DFT results

When NiPtZn10 (Imm2) is calculated with PET-OMat-S (machine-learned potential), the lowest optical phonon at the zone centre (negative if imaginary) is 68.82 cm⁻¹. We ran r2SCAN meta-GGA on Sn4As3P (Pm-3m) and found that its lowest optical phonon at the zone centre (negative if imaginary) is 26.35 cm⁻¹. We ran r²SCAN+rVV10 on Hf₄NbS₈Te₂ (P3m1) and found that its lowest optical phonon at the zone centre (negative if imaginary) is 12.99 cm⁻¹. When Hg4SSeTe2 (C2/m) is calculated with PET-OMat-S (machine-learned potential), the lowest optical phonon at the zone centre (negative if imaginary) is -87.29 cm⁻¹. When Nb6AlPb (Pm-3) is calculated with PET-OMAD-S (machine-learned potential), the lowest optical phonon at the zone centre (negative if imaginary) is 83.33 cm⁻¹. When ordered Ga₀.₂₅Sc₀.₂₅Al₀.₅N (I4̄m2) is calculated with MACE-MPA-0 (machine-learned potential), the lowest optical phonon at the zone centre (negative if imaginary) is 109.5 cm⁻¹. We ran PET-OMat-S (machine-learned potential) on TiNi4Cu5 (P4/mmm) and found that its lowest optical phonon at the zone centre (negative if imaginary) is 79.18 cm⁻¹. We ran PET-MAD-S 1.6 (machine-learned potential) on Ag₂ZnAl₂S₅ (Cm) and found that its lowest optical phonon at the zone centre (negative if imaginary) is 36.68 cm⁻¹. When Pb₃GeSe₄ (R3̄m) is calculated with PET-OMAD-S (machine-learned potential), the lowest optical phonon at the zone centre (negative if imaginary) is -27.04 cm⁻¹. When C₁₈H₈N₄O₂ (P2₁/c) (P = 2 GPa) is calculated with HSE06+D3(BJ), the lowest optical phonon at the zone centre (negative if imaginary) is 35.02 cm⁻¹. When NaAg₂ScCl₆ (R3) is calculated with DFT (PBEsol), the lowest optical phonon at the zone centre (negative if imaginary) is 36.25 cm⁻¹, the mean electronic relative permittivity is 3.887, the long-wavelength refractive index (mean over directions) is 1.972 and the birefringence (extraordinary less ordinary index) is -0.032. When Zr₂BC (Cmcm) is calculated with PET-OMat-S (machine-learned potential), the lowest optical phonon at the zone centre (negative if imaginary) is 110.7 cm⁻¹.